{"formula": "clean Ru(0001)", "case": "band of the antisymmetric deformation of CH3 bonded to N (mixed with the umbrella of CH3 bonded to N; the higher in wavenumber of 2 such; 15 modes per cell) at the reacting site after the step Hf(NMe2)4 → Hf(NMe2)3* + NMe2*, supercell cross-section 1.0 nm²", "xc": "PBEsol", "remark": "not checked against measurements; the product may have lower forms", "infrared band strength per cell for out-of-plane polarisation [km/mol]": 11}
{"formula": "clean W(110)", "case": "reaction HfCp(NMe2)3 → C11H22HfN3* + H* (by C-H scission; HfCp(NMe2)3 = (cyclopentadienyl)tris(dimethylamido)hafnium) at a full inhibitor layer of trichloro(propyl)silane (bound by Si(nPr)Cl3 → SiC3H7* + 3 Cl*; 1.3 per nm²), less one molecule per cell,, simulation cell cross-section 1.48 nm²", "xc": "rev-vdW-DF2//r2SCAN+rVV10", "remark": "not checked against measurements; an unconfirmed saddle; the inhibitors move aside, over an unknown barrier", "saddle-point energy relative to the isolated reactants [eV]": -2.45, "activation energy from the adsorbed state [eV]": 0.27, "transition-state energy difference between the inhibited and uninhibited surfaces (inhibited − uninhibited, each at its best site) [eV]": 0.22}
{"formula": "amorphous InGaZnO4", "case": "Ga atom (bonded to 4 O and 1 H; to 4 O without the defect; 2.14 Å from the defect) at interstitial H (charge -1; as H on metal; nearest metals In at 1.9 Å, Zn at 2.1 Å, Ga at 2.1 Å, Zn at 2.3 Å and In at 3.1 Å)", "xc": "LAK on r2SCAN geometries", "remark": "such values missed their lab check; a learned potential made the glass; usually not the lowest form at this charge", "C_Q (e²qQ/h) of ⁷¹Ga [MHz]": 18.5}
{"formula": "barium-doped TiO2 anatase (1 Ba in place of titanium and 1 vacant oxygen site in 12 formula units)", "case": "minimum-energy configuration among those examined, symmetry P1, at zero applied stress", "xc": "r2SCAN+rVV10", "remark": "not checked against measurements; the anatase cell is partly reconstructed", "mean bond distance around Ti [angstrom]": 1.922, "shortest Ti–ligand distance [angstrom]": 1.734, "Ti effective coordination number": 5.3, "maximum displacement d_max of Ti from its ideal site [angstrom]": 0.94, "mean bond distance around Ba [angstrom]": 2.659, "shortest Ba–ligand distance [angstrom]": 2.400}
{"formula": "hydroxylated monoclinic-phase HfO2 (-111), OH site density 2.3 per nm² terminal plus 2.3 per nm² bridging", "case": "reaction O-Hf(C5H5)(NMe2)2* + O3 → O-Hf(C5H5)(NMe2)(NMeCH2-OOOH)* (oxidant's insertion; following O-H* + HfCp(NMe2)3 → O-Hf(C5H5)(NMe2)2* + HNMe2; the grafted Hf is bonded to two O of the surface), periodic surface cell, 1.31 nm²", "xc": "transition-state theory on RPBE//r2SCAN+rVV10", "remark": "not checked against measurements; a barrierless path may exist; a higher saddle may lie on the way; one determinant describes ozone poorly", "log₁₀ of the rate of crossing the barrier from the gas, per free site, in s⁻¹, at p = 1 Torr and T = 200 °C": -0.1, "log₁₀ of the rate of crossing the barrier from the gas, per free site, in s⁻¹, at p = 1 Torr and T = 300 °C": 0.4, "log₁₀ of the rate of crossing the barrier from the gas, per free site, in s⁻¹, at p = 1 Torr and T = 400 °C": 0.8}
{"formula": "wurtzite GaN with Sc on 50% of the cation sites, with the dopants confined to every second basal plane", "case": "stress-free, Ga24Sc24N48 cell, single domain", "xc": "r2SCAN+rVV10", "remark": "not checked against measurements", "elastic stiffness constant C11 [GPa]": 269, "elastic stiffness constant C12 [GPa]": 124, "elastic stiffness constant C13 [GPa]": 123, "elastic stiffness constant C33 [GPa]": 206, "elastic stiffness constant C44 [GPa]": 58}
{"formula": "polar orthorhombic ZrO2 (space group 29) with a cation-site Si fraction of 6.25%", "case": "(111) film, 0% biaxial strain, one Zr30Si2O64 SQS, lowest-barrier unconstrained switching path found, 32 f.u.", "xc": "r2SCAN+rVV10", "VTS per cation [Å³]": 33.80, "calculated bandgap (at the transition state) [eV]": 4.5}
{"formula": "(001)-oriented SrTiO3/BaTiO3 perovskite superlattice", "case": "2 and 2 cation planes in turn, stress-free, space group Cm, pseudocubic axes a ≤ b", "xc": "r2SCAN+rVV10", "remark": "this method missed its lab check; the cell is polar, so this may be a frozen ferroelectric's response; omits the quantum motion that keeps real SrTiO3 non-polar", "soft phonon frequency for polarization along a [cm⁻¹]": 125, "soft phonon frequency for polarization along b [cm⁻¹]": 125, "soft phonon frequency for polarization along c [cm⁻¹]": 138, "ratio of the soft-mode dielectric strength to the ionic permittivity along a": 0.48, "soft-mode fraction of the ionic dielectric constant along b": 0.48, "Δε_soft/ε_ion along c": 0.24}
{"formula": "gas-phase dissociative electron attachment e⁻ + SnMe2Br2 → SnMeBr2 + CH3⁻", "xc": "r2SCAN-D4//ωB97X-D3(BJ)", "remark": "not checked against measurements", "0 K thermochemical threshold energy [eV]": 2.67}
{"formula": "interstitial hydrogen in amorphous indium gallium zinc oxide (In:Ga:Zn = 2:1:3)", "case": "charge -1, H bonded to an O whose In neighbours lie at 2.20, 2.20, 2.48 Å, next O at 2.35 Å from the H", "xc": "r2SCAN", "remark": "a learned potential made the glass; this method's wavenumbers just missed their lab check", "ω(O-H), harmonic stretch [cm⁻¹]": 3723, "interatomic distance of the O–H bond [angstrom]": 0.967, "QB(H) [e]": 0.55}
{"formula": "RhSi", "sg": "No. 62", "xc": "RPBE on rescaled r2SCAN geometries", "remark": "not checked against measurements", "ballistic conductance per cross-sectional area of the bulk crystal for [010] transport at 300 K [×10¹⁵ S/m²]": 0.365}
{"formula": "the aqueous cleavage of the Si-O bond of Si(CH3)3-OSi(OH)3 (a cluster model of a silylated oxide or low-k film) by HF2⁻", "case": "3 further explicit waters, etchant at 1 mol/L, associative path", "xc": "B3LYP-D4/C-PCM", "remark": "this method missed its lab check", "Gibbs energy change at 25 °C on going from the structure at the foot of the ωB97M-V barrier to the one at its top [kJ/mol]": 96.2}